Calculated properties

r²SCAN+rVV10 gives Ir_4/CH3–Si(111) (one CH3 on each top-layer Si atom) (non-reacted adsorption configuration) (remark: this method missed its lab check) an energy of the heaped or upright form less the flat-lying form of -0.43 eV.
r²SCAN+rVV10 predicts that a cluster of 4 Al atoms on a WSe2 monolayer (non-reacted adsorption configuration) (remark: this method missed its lab check) has an energy of the heaped or upright form less the flat-lying form of 0.63 eV.
r²SCAN+rVV10 gives an Mo_5 cluster adsorbed on the α-cristobalite SiO2(101) surface at a coverage of 4.9 single silanols/nm² (non-reacted adsorption configuration) (remark: this method missed its lab check; may include a change of the surface itself; rests on an intact structure that is metastable against reacting with the surface; the flat form isn't level) an energy of the heaped or upright form less the flat-lying form of -2.19 eV.
DFT (PBEsol) predicts that a 4-atom Ni cluster on a free monolayer of MoS2, with one top S in 16 missing (unreacted with the surface) (remark: the same calculation in r2SCAN+rVV10 missed its lab check) has an energy of the heaped or upright form less the flat-lying form of 0.74 eV.
RPBE predicts that a 5-atom Al cluster on Ru(0001), with a full layer of H in fcc hollows (non-reacted adsorption configuration) (remark: the same calculation in r2SCAN+rVV10 missed its lab check; a larger cell may hold a lower, longer shape; rests on an intact structure that is metastable against reacting with the surface) has an energy of the heaped or upright form less the flat-lying form of 0.17 eV.
rev-vdW-DF2 predicts that a supported In_4 cluster on bare MgO(100) (non-reacted adsorption configuration) (remark: the same calculation in r2SCAN+rVV10 missed its lab check) has an energy of the heaped or upright form less the flat-lying form of 0.92 eV.
DFT (PBEsol) gives a 6-atom Cu cluster on TiN(111), with a full layer of F in the places of the next N (unreacted with the surface) (remark: the same calculation in r2SCAN+rVV10 missed its lab check; an idealized termination) an energy of the heaped or upright form less the flat-lying form of -0.19 eV.
r²SCAN+rVV10 gives a 4-atom Pt cluster on bare α-Al2O3(0001) (unreacted with the surface) (remark: this method missed its lab check; the flat form isn't level) an energy of the heaped or upright form less the flat-lying form of 0.43 eV.
r²SCAN+rVV10 gives Pd4/W(110) (non-reacted adsorption configuration) (remark: this method missed its lab check) an energy of the heaped or upright form less the flat-lying form of 2.25 eV.
HSE06+D3(BJ)//r²SCAN+rVV10 gives a supported Pt_4 cluster on bare GaN(10-10) (non-reacted adsorption configuration) (remark: the same calculation in r2SCAN+rVV10 missed its lab check) an energy of the heaped or upright form less the flat-lying form of 0.12 eV.